Computed values

With r2SCAN, we obtain for cubic Cd$_{2}$Nb$_{3}$N (space group P4$_{1}$32, #213) an elongation of the equilibrium shape of 1, a flatness of the equilibrium shape of 1, a share of the equilibrium shape on its main form of face of 41 %, a mean surface energy of the equilibrium shape of 1.91 J/m², a formation energy of a 5 nm particle of -0.196 eV per atom and a sphericity of the equilibrium shape of 0.98.